DFT results

Compound	System	Theory	Remark	Distance from the attacked Si to the leaving O [Å]	Distance from the attacked Si to the molecule's Br [Å]	Distance from the molecule's Br to the transferred H [Å]	Distance from the leaving O to the transferred H [Å]
glassy SiO_x at x = 1.75 (Si40O70 structural model)	reaction Si-O + HBr → Si-Br + H-O of one molecule with one Si-O bond, at one 1.63 Å bond picked for a low transition state, with the attacked Si bonded to 3 O and 1 Si, and the leaving O to 2 Si at an angle of 129° to the bond, with the molecule beside it, before it reacts	r2SCAN+rVV10	the glass is a bond-switching model	1.64	3.83	1.43	3.09